| crystal | system | method | remark | result |
|---|---|---|---|---|
| amorphous 4:2:3 indium-gallium-zinc oxide | O atom (bonded to 1 In, 2 Ga and 1 Zn; 2.94 Å from the defect) at interstitial H (charge -1; as H on metal; nearest metals In at 1.9 Å, In at 1.9 Å, Zn at 3.5 Å, Zn at 3.5 Å and In at 3.6 Å) | r2SCAN | not checked against measurements; a learned potential made the glass; usually not the lowest form at this charge; includes a lasting rearrangement of the glass; without the cell's charged background, about 0.2 eV higher per unit of positive charge; with the core hole its sign may differ | initial-state contribution to the O 1s binding energy shift from the average over O atoms in the defect-free film 0.13 eV; ΔEB(O 1s, initial state) with respect to the same site in the defect-free cell -0.02 eV |
| gas-phase formation of Y(SiH3)Cl2 and SiH3Cl from YCl3 and Si2H6 by silylation | - | ωB97X-D3(BJ) | - | ΔS of reaction at 1 bar and 298 K 25.9 J/(mol K); ΔZPVE from reactants to products -1.6 kJ mol⁻¹ |